Calculated properties

vdW-DF-C09 gives rhombohedral BaO₃Sb (space group R3̄, #148) a mean electron mass of 0.26 m_e.
LDA gives a substitutional Sn impurity at the Nb site in A15 triniobium germanide (1 in 24) (remark: doubtful: it includes the strain energy of another functional's geometry) a substitution energy of 0.20 eV.